Calculations on Re replacing Ru at the 1/3⟨11-20⟩(0001) edge dislocation in Ru (P63/mmc, No. 194) (b = 1/3⟨11-20⟩, line direction ⟨1-100⟩, slip plane (0001), one defect per 9.3 Å of dislocation line) with GGA-PBEsol yield a shortest interatomic distance to Re at the core of 2.58 Å, a q_Löwdin(Re) at the dislocation core of 0.25 e, a distance from the dislocation core center to the most stable site of 4.1 Å and a Voronoi excess volume of its most favourable core site before segregation of 3.9 %.
With GGA-PBEsol, we obtain for Re on Cu's site at the 1/2⟨110⟩ 60° dislocation in Cu (Fm-3m) (Burgers vector 1/2⟨110⟩, line along ⟨110⟩, glide plane (111), one defect per 7.6 Å of line) a bulk value of the shortest Re bond length of 2.54 Å and a Löwdin charge of Re in the bulk of -0.62 e.